* monoclinic Y6GeC2Se3 (space group C2/m): r²SCAN (remark: metallic, and in good metals electrons carry most of the heat) ratio of bulk to shear moduli (K/G) 1.45, vl 5.56 km s⁻¹, shear sound velocity 3.33 km s⁻¹, Debye velocity 3.69 km s⁻¹, Debye temperature (ΘD) 393 K, minimum lattice thermal conductivity 0.87 W/mK
* orthorhombic SnCrAgSe4 (space group Imma): r²SCAN ratio of bulk to shear moduli (K/G) 2.68, vl 4.06 km s⁻¹, shear sound velocity 2.03 km s⁻¹, Debye velocity 2.28 km s⁻¹, Debye temperature (ΘD) 235 K, minimum lattice thermal conductivity 0.55 W/mK
* cubic AlCr4W (space group F-43m): r²SCAN (remark: metallic, and in good metals electrons carry most of the heat) ratio of bulk to shear moduli (K/G) 2.22, vl 6.62 km s⁻¹, shear sound velocity 3.51 km s⁻¹, Debye velocity 3.92 km s⁻¹, Debye temperature (ΘD) 501 K, minimum lattice thermal conductivity 1.4 W/mK
* tetragonal Ga2CrMo5 (space group P-4m2): r²SCAN (remark: metallic, and in good metals electrons carry most of the heat) ratio of bulk to shear moduli (K/G) 1.79, vl 6.32 km s⁻¹, shear sound velocity 3.57 km s⁻¹, Debye velocity 3.98 km s⁻¹, Debye temperature (ΘD) 483 K, minimum lattice thermal conductivity 1.2 W/mK
* hexagonal Ir6LaGe3Si (space group P-6m2): r²SCAN (remark: metallic, and in good metals electrons carry most of the heat) ratio of bulk to shear moduli (K/G) 2.18, vl 5.03 km s⁻¹, shear sound velocity 2.68 km s⁻¹, Debye velocity 3.00 km s⁻¹, Debye temperature (ΘD) 356 K, minimum lattice thermal conductivity 0.92 W/mK
* monoclinic AlScBi2O6 (space group P2_1/c): r²SCAN ratio of bulk to shear moduli (K/G) 2.32, vl 5.92 km s⁻¹, shear sound velocity 3.10 km s⁻¹, Debye velocity 3.46 km s⁻¹, Debye temperature (ΘD) 451 K, minimum lattice thermal conductivity 1.3 W/mK
* CoTiF6 (space group R-3): r2SCAN+U ratio of bulk to shear moduli (K/G) 0.70, vl 4.03 km s⁻¹, shear sound velocity 2.83 km s⁻¹, Debye velocity 3.07 km s⁻¹, Debye temperature (ΘD) 388 K, minimum lattice thermal conductivity 0.97 W/mK
* monoclinic TaCrTe4 (space group C2/m): r2SCAN+rVV10 (remark: metallic, and in good metals electrons carry most of the heat) ratio of bulk to shear moduli (K/G) 1.55, vl 2.73 km s⁻¹, shear sound velocity 1.61 km s⁻¹, Debye velocity 1.78 km s⁻¹, Debye temperature (ΘD) 176 K, minimum lattice thermal conductivity 0.36 W/mK
* tetragonal La8Ge5Si (space group I-4): r²SCAN (remark: metallic, and in good metals electrons carry most of the heat) ratio of bulk to shear moduli (K/G) 1.70, vl 3.91 km s⁻¹, shear sound velocity 2.25 km s⁻¹, Debye velocity 2.49 km s⁻¹, Debye temperature (ΘD) 240 K, minimum lattice thermal conductivity 0.49 W/mK
* orthorhombic Zn2MgO3 (space group Immm): r²SCAN ratio of bulk to shear moduli (K/G) 2.05, vl 7.19 km s⁻¹, shear sound velocity 3.91 km s⁻¹, Debye velocity 4.36 km s⁻¹, Debye temperature (ΘD) 611 K, minimum lattice thermal conductivity 1.9 W/mK
* monoclinic Ag2SO3 (space group P2_1/c): r²SCAN ratio of bulk to shear moduli (K/G) 4.13, vl 3.55 km s⁻¹, shear sound velocity 1.52 km s⁻¹, Debye velocity 1.72 km s⁻¹, Debye temperature (ΘD) 209 K, minimum lattice thermal conductivity 0.61 W/mK
* MgAu4Al (space group C2/m): r²SCAN (remark: metallic, and in good metals electrons carry most of the heat) ratio of bulk to shear moduli (K/G) 4.04, vl 3.48 km s⁻¹, shear sound velocity 1.50 km s⁻¹, Debye velocity 1.70 km s⁻¹, Debye temperature (ΘD) 197 K, minimum lattice thermal conductivity 0.55 W/mK
* monoclinic Sc6GeS3 (space group P2_1/m): r²SCAN (remark: metallic, and in good metals electrons carry most of the heat) ratio of bulk to shear moduli (K/G) 1.87, vl 6.29 km s⁻¹, shear sound velocity 3.52 km s⁻¹, Debye velocity 3.92 km s⁻¹, Debye temperature (ΘD) 431 K, minimum lattice thermal conductivity 1.0 W/mK
* orthorhombic LuSBr (space group Pmmn): r2SCAN+rVV10 ratio of bulk to shear moduli (K/G) 1.35, vl 3.08 km s⁻¹, shear sound velocity 1.88 km s⁻¹, Debye velocity 2.07 km s⁻¹, Debye temperature (ΘD) 205 K, minimum lattice thermal conductivity 0.42 W/mK
* Mn2Ni5Si (space group Pbam): r²SCAN (remark: metallic, and in good metals electrons carry most of the heat) ratio of bulk to shear moduli (K/G) 2.24, vl 6.18 km s⁻¹, shear sound velocity 3.27 km s⁻¹, Debye velocity 3.66 km s⁻¹, Debye temperature (ΘD) 485 K, minimum lattice thermal conductivity 1.4 W/mK
* Ba2AgO3 (space group Immm): r²SCAN ratio of bulk to shear moduli (K/G) 2.17, vl 4.60 km s⁻¹, shear sound velocity 2.46 km s⁻¹, Debye velocity 2.74 km s⁻¹, Debye temperature (ΘD) 311 K, minimum lattice thermal conductivity 0.77 W/mK
* cubic GaInMgCa (space group F-43m): r²SCAN (remark: metallic, and in good metals electrons carry most of the heat) ratio of bulk to shear moduli (K/G) 3.34, vl 3.69 km s⁻¹, shear sound velocity 1.71 km s⁻¹, Debye velocity 1.92 km s⁻¹, Debye temperature (ΘD) 200 K, minimum lattice thermal conductivity 0.48 W/mK
* Ba3Ag2S4 (space group C2/m): r2SCAN+rVV10 ratio of bulk to shear moduli (K/G) 2.09, vl 3.96 km s⁻¹, shear sound velocity 2.14 km s⁻¹, Debye velocity 2.39 km s⁻¹, Debye temperature (ΘD) 240 K, minimum lattice thermal conductivity 0.52 W/mK
* orthorhombic InMg2Ca3 (space group Cmmm): r²SCAN (remark: metallic, and in good metals electrons carry most of the heat) ratio of bulk to shear moduli (K/G) 1.62, vl 4.57 km s⁻¹, shear sound velocity 2.66 km s⁻¹, Debye velocity 2.95 km s⁻¹, Debye temperature (ΘD) 282 K, minimum lattice thermal conductivity 0.57 W/mK
* monoclinic AuLaS2 (space group P2_1/m): r2SCAN+rVV10 ratio of bulk to shear moduli (K/G) 2.45, vl 3.12 km s⁻¹, shear sound velocity 1.60 km s⁻¹, Debye velocity 1.80 km s⁻¹, Debye temperature (ΘD) 177 K, minimum lattice thermal conductivity 0.39 W/mK
* spinel MgLu2Se4: r2SCAN+rVV10 ratio of bulk to shear moduli (K/G) 2.73, vl 3.84 km s⁻¹, shear sound velocity 1.91 km s⁻¹, Debye velocity 2.14 km s⁻¹, Debye temperature (ΘD) 214 K, minimum lattice thermal conductivity 0.48 W/mK
* tetragonal AlInCu2Rh2Hf2 (space group P-4m2): r²SCAN (remark: metallic, and in good metals electrons carry most of the heat) ratio of bulk to shear moduli (K/G) 3.37, vl 4.61 km s⁻¹, shear sound velocity 2.13 km s⁻¹, Debye velocity 2.39 km s⁻¹, Debye temperature (ΘD) 284 K, minimum lattice thermal conductivity 0.78 W/mK
* cubic RuCoNb6 (space group Pm-3): r²SCAN (remark: metallic, and in good metals electrons carry most of the heat) ratio of bulk to shear moduli (K/G) 2.62, vl 5.86 km s⁻¹, shear sound velocity 2.94 km s⁻¹, Debye velocity 3.30 km s⁻¹, Debye temperature (ΘD) 385 K, minimum lattice thermal conductivity 1.0 W/mK
* cubic Ga7Ni16Zr6 (space group Fm-3m): r²SCAN (remark: metallic, and in good metals electrons carry most of the heat) ratio of bulk to shear moduli (K/G) 2.22, vl 5.78 km s⁻¹, shear sound velocity 3.07 km s⁻¹, Debye velocity 3.43 km s⁻¹, Debye temperature (ΘD) 429 K, minimum lattice thermal conductivity 1.2 W/mK